When monoclinic Al$_2$O$_8$SbTa (space group #3) is calculated with r²SCAN, the mean distance from the Sb site to its 6 nearest neighbours is 1.994 Å. We ran GGA-PBE on Mg4Sb2BrCl (space group P2/m) (remark: doubtful: the cells may differ in a second way, such as a distortion that only some of them made, so their differences needn't come from the stated change) and found that its mean distance from the Sb site to its 6 nearest neighbours is 2.872 Å. When monoclinic O$_5$SbTa (space group #12) is calculated with GGA-PBE, the mean distance from the Sb site to its 6 nearest neighbours is 2.004 Å.